When the O self-interstitial in α-aluminum(III) oxide [R3̄c, rhombohedral] (q = -2) is calculated with r²SCAN, the Bader charge of Al (mean over 2 atoms 3.0 Å from the defect's centre) is 2.51 e, the Bader charge of O (mean over 2 atoms 3.1 Å from the defect's centre) is -1.67 e, the Bader charge of Al (one atom 4.8 Å from the defect's centre) is 2.50 e and the Bader charge of O (mean over 2 atoms 5.1 Å from the defect's centre) is -1.66 e.

When an Al atom (bonded to 3 Cl, and to O of the surface) of intact adsorbed AlCl3 on dehydrated amorphous SiO₂ surface exposing strained silicon atoms and bearing 1.4 free OH groups per square nanometer (adsorbate coverage of 0.69 per nm²) is calculated with r²SCAN on r²SCAN+rVV10 geometries (remark: one small patch, and a learned potential made the glass; the surface is metastable, as it has a lower form; at best metastable, as a reacted form is lower), the Bader charge of Al (ground state) is 2.41 e, the Bader charge of Al (with the core hole, counting its charge) is 2.63 e and the adsorbate's gain of Bader electrons with the core hole (which overstates the charge transfer) is 0.12.

We ran r²SCAN on an interstitial C atom in aluminium nitride (charge +4, atom: Al with 4 N at 1.79 to 1.96 Å and 1 C at 2.20 Å, 2.2 Å from the defect) and found that its Bader charge of Al (ground state) is 2.39 e and its change in the Bader charge of Al (from the perfect crystal) is -0.01 e.

We ran r²SCAN on r²SCAN+rVV10 geometries on a surface Al atom (bonded to 9 Al; level with the surface's top heavy atom; one of 16 alike) of pristine aluminum (111) substrate and found that its Bader charge of Al (ground state) is 0.01 e and its Bader charge of Al (with the core hole, counting its charge) is -1.36 e.